| compound | space group | method | reflectivity (450 nm) [%] | reflectivity (550 nm) [%] | reflectivity (633 nm) [%] | reflectivity (650 nm) [%] |
|---|---|---|---|---|---|---|
| tetragonal MgFeIr4Ga2 | P4/mmm, #123 | r2SCAN meta-GGA | 51 | 51 | 50 | 51 |
| tetragonal CaPd2Sn2 | P4/nmm, #129 | r2SCAN meta-GGA | 46 | 67 | 74 | 74 |
| orthorhombic Pt2ZrIn | Pmmn, #59 | r2SCAN meta-GGA | 47 | 49 | 52 | 52 |
| Ba2Pd6BiTe | C2/m | r²SCAN+rVV10 | 47 | 50 | 49 | 49 |
| La2NiRh3 | R-3m | r2SCAN meta-GGA | 52 | 53 | 62 | 63 |
| monoclinic Pt2Bi | C2/m, #12 | r2SCAN meta-GGA | 55 | 62 | 63 | 64 |
| tetragonal CoPdGa2 | P4/mmm, #123 | r2SCAN meta-GGA | 43 | 39 | 39 | 40 |
| orthorhombic TaMo3Se2S6 | Pmm2, #25 | r²SCAN+rVV10 | 45 | 38 | 35 | 35 |
| tetragonal SrIn2Sn2 | I4/mmm, #139 | r2SCAN meta-GGA | 65 | 58 | 57 | 56 |
| tetragonal TiNiPdAu | I-4m2, #119 | r2SCAN meta-GGA | 64 | 58 | 57 | 58 |
| tetragonal Ba2Pt4Ga3Si | P-4m2, #115 | r2SCAN meta-GGA | 44 | 63 | 65 | 65 |
| tetragonal SrCa2 | I4/mmm, #139 | r2SCAN meta-GGA | 67 | 77 | 78 | 78 |